DFT results

[PBEsol + Boltzmann transport with a constant relaxation time] Sc2RuIn (space group P4/mmm), structure optimized with r2SCAN (remark: the same calculation in r2SCAN missed its lab check on Hall coefficients for a constant mean free path): ordinary weak-field Hall coefficient at 295 K (negative if electron-like) (field along a) = 2.79 ×10⁻¹⁰ m³/C, ordinary weak-field Hall coefficient at 295 K (negative if electron-like) (field along c) = 5.84 ×10⁻¹⁰ m³/C, ordinary weak-field Hall coefficient at 295 K (negative if electron-like) (averaged over directions) = 3.81 ×10⁻¹⁰ m³/C
[RPBE on r2SCAN+rVV10 geometries] Cu/GaSe monolayer with one upper-face Se monovacancy (one Cu atom, no substrate) (remark: not checked against measurements; a trap on the path costs more to leave; from below, a trap on the path costs more to leave; leaving the opening costs more): barrier to pass through the sheet from where it lands (from above) = 1.10 eV, barrier to pass through the sheet from where it lands (from below) = 0.05 eV
[ωB97X-D3(BJ)] gaseous Bi(OH)⁺, doublet, cation of: hydroxobismuth: Bi-O distance = 1.972 Å
[r2SCAN ΔSCF on r2SCAN+rVV10 geometries] amorphous Si3N4 with 4.3 NH2 and 4.3 NH per nm², O atom (in a molecule with no bond to the surface; bonded to C; accepting an H bond from N) of intact adsorbed HCOOH, coverage 0.86 per nm² (remark: not checked against measurements; one small patch, and a learned potential made the glass; the surface is metastable, as it has a lower form): initial-state part of the O 1s shift (relative to O bonded to C in gaseous HCOOH) = -1.09 eV
[HSE06 ΔSCF] HfO2/SiO2 on Si(110), O atom (bonded to 2 Si at 1.64 Å with an angle of 129°; 3.0 Å from the defect's centre; 1.5 Å into the amorphous SiO2 from the Si/SiO2 interface at the channel's upper face) at a Si dangling bond (backed by three Si, a centre of the Pb family) (charge 0; spin moment 1 μB; 0.9 Å into the Si from the Si/SiO2 interface at the channel's upper face) in a stack (remark: atoms' shifts narrowly missed their lab check; one small model of the interface; the mean of any spin-split line): core-level O 1s binding-energy shift (relative to the mean line inside the amorphous SiO2 on the channel's upper face without the defect) = -0.49 eV
[optB88-vdW//rev-vdW-DF2] NH2NH adsorbed on Mo(110) with a precoverage of 1.7 (CH3)3CN nm⁻², 1.75 nm² of surface per periodic cell (remark: the same calculation in rev-vdW-DF2 missed its lab check on clean surfaces): formation energy (against NH3(g) and H2(g)) = -0.36 eV
[r2SCAN ΔSCF on r2SCAN+rVV10 geometries] bare β-Ga2O3 (010) surface, surface Ga atom (bonded to 3 O, and to N of the adsorbate; 0.1 Å above the adsorbate-free surface's top heavy atom) beside the adsorbed product of the step SiMe3(NMe2) → SiMe3* + NMe2*, at a coverage of 0.73/nm² (remark: its lab check passed, but had no case like this; the surface is metastable, as it has a lower form; the product may have lower forms): core-level Ga 2p3/2 binding-energy shift (relative to the substrate's own line) = 0.58 eV, initial-state part of the Ga 2p3/2 shift (relative to the substrate's own line) = 0.71 eV, final-state (screening) part of the Ga 2p3/2 shift (relative to the substrate's own line) = -0.13 eV
[r2SCAN+rVV10 with PBEsol's Born charges and ε∞] CaHfO3 crystallized in a perovskite lattice, +2% biaxially strained (001) film, P21/m structure, pseudo-cubic axes a ≤ b, single-domain fixed-strain response at 0 K (remark: not checked against measurements): permittivity between fields of ±1 MV/cm (normal to the film) = 21.8, polarization induced by 1 MV/cm (normal to the film) = 1.84 μC/cm², energy density stored at 1 MV/cm (normal to the film) = 0.92 J/cm³
[ωB97X-D3(BJ)] gaseous MoSCl2⁻, quartet, anion of: dichlorosulfidomolybdenum: Mo-S distance = 2.149 Å, Mo-Cl distance (center to ligand) = 2.340 Å, Cl-Mo-Cl angle = 126 degrees, Cl-Mo-S angle = 117 degrees
[HSE06-D3(BJ)//r2SCAN+rVV10] a-HfO2 with a surface OH coverage of 6.7 per nm², reaction O-H* + SiMe3(NMe2) → O-SiMe3* + HNMe2 (SiMe3(NMe2) = (dimethylamino)trimethylsilane), cell footprint 1.19 nm² (remark: not checked against measurements; one patch of a glass that a learned potential made): reaction energy (from the separated reactants to the adsorbed products) = -1.22 eV
[HSE06 (relaxed in HSE06)] a-In-Ga-Zn-O (In:Ga:Zn = 2:2:1) containing an Cl_i defect, at a site where it rests at charge -1 as a chloride ion, with Cl bonded to In at 2.60 Å, In at 2.61 Å, In at 2.65 Å, In at 2.86 Å, Fermi level at the conduction band minimum, against ½Cl2 (remark: a learned potential made the glass; not checked against measurements; one site in one model): formation energy (charge -1) = -0.88 eV
[ωB97M-V//ωB97X-D3(BJ)] gas-phase dissociation PMe2(NHMe)⁺ → PMe2 + NHMe⁺ (rearranged) (remark: not checked against measurements): dissociation energy at 0 K = 1.85 eV
[harmonic transition-state theory on r2SCAN+rVV10//rev-vdW-DF2] elementary step c-(C(CH)CCHCHCH)* → CHCCHCHCHC* on the silicon-terminated IrSi(011) surface (cell with b < a < c) (remark: the same calculation in rev-vdW-DF2 missed its lab check on barriers; a much lower path may exist): log10 of the forward rate constant in s⁻¹ (200 °C) = -4.3, log10 of the forward rate constant in s⁻¹ (300 °C) = -1.4, log10 of the forward rate constant in s⁻¹ (400 °C) = 0.6, log10 of the backward rate constant in s⁻¹ (300 °C) = 6.1
[HSE06 on r2SCAN geometries] amorphous In-Ga oxide (In:Ga = 1:1), O atom (bonded to 2 In and 1 Ga; 3.09 Å from the defect) at an O vacancy holding one H (charge -1; as H on metal; the missing O was bonded to 2 In and 1 Ga; nearest metals Ga at 1.7 Å, In at 2.3 Å, In at 2.4 Å, Ga at 3.1 Å and In at 3.2 Å) (remark: such values missed their lab check; a learned potential made the glass; metals trap two of the electrons, and in HSE06 such forms are almost never as stable as charge +1): quadrupole coupling C_Q of ¹⁷O = 5.25 MHz
[r2SCAN + Landauer transport] the Σ21 (4-21)[11-2] symmetric tilt grain boundary in rock-salt TiN (remark: this method missed its lab check on pure metals' clean boundaries; may not be converged): specific resistance = 1.72 fΩ m², mean electron reflection probability = 68.2 %, Landauer conductance per area = 0.3976 ×10¹⁵ S/m²
[LDA] 4-layer stack of InSe in AbbA BccB CaaC AbbA stacking, site order bottom to top, uppercase = anion, E_ext = D/ε0 along +z (up), fixed ions (remark: not checked against measurements): out-of-plane electronic polarizability per area over ε0 (slope of the potential step against the field) = 29.34 Å